Calculated properties

An H atom (neighbours In at 1.92 Å (which has 3 O), In at 1.93 Å (4 O); nearest O at 2.59 and 2.63 Å) at an O vacancy holding one H (charge 0; as H on metal; the missing O was bonded to 2 In and 1 Zn; nearest metals In at 1.8 Å, In at 2.0 Å, In at 2.6 Å, Ga at 3.2 Å and Ga at 3.3 Å) in amorphous InGaZnO4 generated with a cooling rate of 270 K/ps was studied in HSE06 on r²SCAN geometries (remark: not checked against measurements; a learned potential made the glass; this form is never the stable one in HSE06), where its ¹H Fermi contact hyperfine coupling equals 59.5 MHz, its principal value of A(¹H) with the smallest magnitude equals 56.5 MHz, its principal ¹H hyperfine coupling constant of intermediate magnitude equals 57.0 MHz and its ¹H hyperfine coupling tensor principal component (largest in magnitude) equals 64.9 MHz.